First-principles data

| Formula | Symmetry | Case | Method | Remark | Surface energy γ [J m-2] | experiment |
|---|---|---|---|---|---|---|
| orthorhombic CuSrBaO<sub>3</sub> | Imm2 | (010) surface, thickness t = 8.1 Å | SevenNet-l3i5 (machine-learned potential) | - | 0.68 | - |
| MnP-type NiSi | Pnma | (001) surface, thickness t = 13.7 Å | MACE-MPA-0 (machine-learned potential) | - | 1.89 | - |
| trigonal In<sub>3</sub>NAsSb | P3m1 | (11-20) surface, thickness t = 8.3 Å | GGA-PBE | - | 0.14 | - |
| BVS4 | I-4 | (100) surface, 12.6 Å film | PET-MAD-S 1.6+D3(BJ) (machine-learned potential) | - | 0.37 | - |
| rock-salt YN | Fm-3m | (001) surface, 9.7 Å film | LAK | doubtful: it includes the strain energy of another functional's geometry | 1.05 | - |
| trigonal CuAl<sub>2</sub> | P-3m1 | (10-10) surface, thickness t = 7.4 Å | EAM (force field) | - | 1.24 | - |
| trigonal ordered HgSe<sub>0.5</sub>Te<sub>0.5</sub> | P3m1 | (11-20) surface, thickness t = 6.6 Å | RPBE+D3(BJ) | doubtful: it includes the strain energy of another functional's geometry | 0.40 | - |
| As2STe2 | Cm | (010) surface, 3.9 Å film | GGA-PBEsol | - | 0.13 | - |
| trigonal Ni<sub>2</sub>CoSi<sub>6</sub> | P-3m1 | (10-10) surface, thickness t = 6.6 Å | GGA-PBEsol | - | 1.88 | - |
| orthorhombic RuTiO<sub>4</sub> | Cmmm | (010) surface, thickness t = 10.0 Å | SevenNet-0 (machine-learned potential) | - | 0.66 | - |
| monoclinic Hf<sub>6</sub>C<sub>5</sub> | C2/m | (110) surface, thickness t = 9.4 Å | GGA-PBE | - | 2.69 | - |
| Ga2AlSb3 | I-4m2 | (100) surface, 6.6 Å film | r²SCAN | - | 0.61 | - |
| B1 PbSe | - | (110) surface, thickness t = 19.8 Å | GGA-PBE | - | 0.35 | - |
| tetragonal Cu<sub>3</sub>Ba<sub>2</sub>YO<sub>6</sub> | P4/mmm | (101) surface, thickness t = 11.1 Å | r²SCAN | - | 1.08 | - |
| CV2 | Pbcn | (010) surface, 11.4 Å film | PET-OMAD-S (machine-learned potential) | - | 3.47 | - |
| tetragonal NbGe<sub>2</sub> | I4/mmm | (001) surface, thickness t = 17.0 Å | GGA-PBEsol | - | 1.38 | - |
| rhombohedral ordered PbTe<sub>0.5</sub>S<sub>0.5</sub> | R-3m | (11-20) surface, thickness t = 6.5 Å | r²SCAN | - | 0.53 | - |
| CoNiB2 | Amm2 | (010) surface, 4.4 Å film | GGA-PBE | - | 2.83 | - |
| cubic SrF<sub>2</sub> | - | (111) surface, thickness t = 16.6 Å | r²SCAN | - | 0.44 | surface energy 0.43 J/m² (single crystal, (111) face, cleavage) |
| InGaAs2 | P3m1 | (11-20) surface, 6.3 Å film | PBE+D3(BJ) | doubtful: it includes the strain energy of another functional's geometry | 0.63 | - |
| AgCuAs2S2 | Pmn2_1 | (1 0 0) surface plane, t_film = 5.7 Å | RPBE | doubtful: it includes the strain energy of another functional's geometry | 0.29 | - |
| CoFe | P21/m | (010) surface, 8.0 Å film | MEAM (force field) | - | 2.27 | - |
| Li2AuGa | F-43m | (110) surface, 6.5 Å film | r²SCAN | - | 0.93 | - |
| D023-Ga<sub>3</sub>Zr | - | (100) surface, thickness t = 8.0 Å | PET-MAD-S 1.6 (machine-learned potential) | - | 1.37 | - |
| cubic Te | Pm-3m | (111) surface, thickness t = 14.5 Å | LDA | - | 0.50 | - |
| cubic CdF<sub>2</sub> | - | (111) surface, thickness t = 9.5 Å | GGA-PBEsol | doubtful: it includes the strain energy of another functional's geometry | 0.61 | - |
| trigonal Al<sub>2</sub>YN<sub>3</sub> | P-3m1 | (10-10) surface, thickness t = 8.1 Å | GGA-PBEsol | - | 2.86 | - |
| MgSb2O6 | P42/mnm | (100) surface, 9.4 Å film | GGA-PBEsol | - | 1.30 | - |
| trigonal Sn<sub>2</sub>GeSeTe<sub>2</sub> | P3m1 | (11-20) surface, thickness t = 6.5 Å | PET-OMAD-S (machine-learned potential) | - | 0.47 | - |
| trigonal Co<sub>2</sub>Mn | P-3m1 | (0001) surface, thickness t = 5.9 Å | r²SCAN | doubtful: it includes the strain energy of another functional's geometry | 2.35 | - |
| orthorhombic ordered GaP<sub>0.5</sub>As<sub>0.5</sub> | Pmn2<sub>1</sub> | (100) surface, thickness t = 7.9 Å | r²SCAN | doubtful: it includes the strain energy of another functional's geometry | 0.79 | - |
| tetragonal Ni<sub>4</sub>Mo | I4/m | (110) surface, thickness t = 8.1 Å | MACE-MPA-0 (machine-learned potential) | - | 2.77 | - |